DFT results

| Compound | Symmetry | Functional | Remark | Bulk over shear modulus | Longitudinal sound speed [km/s] | Transverse sound speed [km/s] | Mean sound speed [km/s] | Debye temperature [K] | Minimum lattice thermal conductivity [W/(m K)] |
|---|---|---|---|---|---|---|---|---|---|
| Bi11Sb | Cm, monoclinic | r2SCAN+rVV10 | metallic, and in good metals electrons carry most of the heat | 2.07 | 2.45 | 1.33 | 1.48 | 135 | 0.26 |